First-principles data

Calculations on Bi2SmLi in P4/nmm with r2SCAN yield a volume of 27.1 Å³/atom.

With r2SCAN, we obtain for GeTeO5 in C2/c a volume of 13.1 Å³/atom.

With r2SCAN+rVV10, we obtain for Al2BeSe4 in P-42m a volume of 22.0 Å³/atom.

Calculations on AlZnGeN3 in I-42d with r2SCAN yield a volume of 11.0 Å³/atom.

Calculations on Bi4Pb3O9 in R3 with HSE06 yield a volume of 21.2 Å³/atom.

With HSE06, we obtain for ZnLaSbO in P4/nmm a volume of 21.5 Å³/atom.

With HSE06, we obtain for LiBiSe2 in R-3m a volume of 24.0 Å³/atom.

Calculations on PbLaGaTiO6 in R3 with r2SCANh yield a volume of 11.9 Å³/atom.